formula  case  method  remark  a_iso(¹¹⁵In) [MHz]  A_min(¹¹⁵In) (hyperfine principal value of smallest magnitude) [MHz]  principal value of A(¹¹⁵In) with the second-largest magnitude [MHz]  ¹¹⁵In hyperfine coupling tensor principal component (largest in magnitude) [MHz]
amorphous In-Ga-O with In:Ga = 2:1  In atom (neighbours O at 2.04, 2.11, 2.16, 2.16 and 2.18 Å; nearest metal Ga at 3.09 Å; 2.27 Å from the defect) at an O vacancy (charge +1; the missing O was bonded to 2 In and 2 Ga; nearest metals In at 1.8 Å, Ga at 2.0 Å, In at 2.3 Å, Ga at 2.8 Å and Ga at 3.4 Å)  r2SCAN  not checked against measurements; a learned potential made the glass; it may ionize in a larger cell; this method's Ga and In couplings were 30 to 70% too small in two measured radicals; the isotropic part lacks core polarization; this form is never the stable one in HSE06  381  362  364  417